Calculated properties

[MS2] wurtzite gallium phosphide(11-20) surface [No. 186], 3.9 Å slab: ionisation energy = 6.01 eV [expt.: GaP (F-43m): ionisation energy = 5.86 eV]
[GGA-PBE] GaAl2NAs2(100) surface [No. 44], 7.6 Å slab: ionisation energy = 5.20 eV